First-principles data

With LDA, we obtain for a CuInP2S6-type monolayer of CuYP2Se6 (in a form with the mobile ion in the middle plane, moved towards the phosphorus, on the polar form's lattice) (remark: not checked against measurements) a total energy referenced to the polar configuration of 19.17 meV per 10-atom cell.